DFT results

SnGeSiN₄ (Pm), Bi-for-Ge substitution (site 2 of 2), 1 in 4 by DFT-PBE (remark: doubtful: the moment doesn't fit the electron count, so bands are partly filled on this k-mesh) => calculated width of the largest electronic gap close to EF 0.564 eV, calculated E_LUMO − E_HOMO 0.000 eV
MgZnTe₂ (Pmn2₁), neutral Zn antisite on the Te site (next to 3 Mg and 1 Zn), 32-atom cell by HSE06@PBE (remark: doubtful) => calculated width of the largest electronic gap close to EF 1.350 eV
MgZnO₂ (P6̄m2), N-for-O substitution (next to 3 Mg and 2 Zn), 25% N by PBEsol+U => calculated width of the largest electronic gap close to EF 1.164 eV, calculated E_LUMO − E_HOMO 0.000 eV; vs expt.: Mg0.5Zn0.5O (alloy): band gap 4.5 eV (film)
nitratine (NaNO3) (R-3c), F substituting for O, 16.7% F by HSE06@PBE (remark: doubtful) => calculated width of the largest electronic gap close to EF 2.768 eV
Ge₉Si (Cm) by mBJ => calculated width of the largest electronic gap close to EF 0.911 eV, calculated E_LUMO − E_HOMO 0.911 eV
InSb₃Se₆ (Cm), neutral vacant Se site (site 6 of 6), 30-atom cell by DFT (LDA) => calculated width of the largest electronic gap close to EF 0.296 eV, calculated E_LUMO − E_HOMO 0.296 eV
GeSi3O8 (Cmmm), neutral O vacancy (site 3 of 3), 24-atom cell by DFT-r2SCAN => calculated width of the largest electronic gap close to EF 3.976 eV, calculated E_LUMO − E_HOMO 3.976 eV
Sc₂In₃Al₃N₈ (Cmm2), neutral In antisite on the Sc site (site 1 of 2), 32-atom cell by rSCAN => calculated width of the largest electronic gap close to EF 1.812 eV, calculated E_LUMO − E_HOMO 1.812 eV
Li₂TaNbO₆ (R3), Ti-for-Nb substitution, 1 in 4 by DFT-PBE => calculated width of the largest electronic gap close to EF 3.349 eV, calculated E_LUMO − E_HOMO 0.000 eV
Sn₂GeSiO₈ (Pm), neutral vacant O site (site 2 of 8), 48-atom cell by mBJ => calculated width of the largest electronic gap close to EF 1.685 eV, calculated E_LUMO − E_HOMO 1.685 eV
CuAlO2 (Pna21) by RPBE => calculated width of the largest electronic gap close to EF 0.662 eV, calculated E_LUMO − E_HOMO 0.662 eV
HfSnS₄ (P3̄m1), neutral Hf antisite on the Sn site, 24-atom cell by DFT-PBEsol => calculated width of the largest electronic gap close to EF 0.364 eV, calculated E_LUMO − E_HOMO 0.364 eV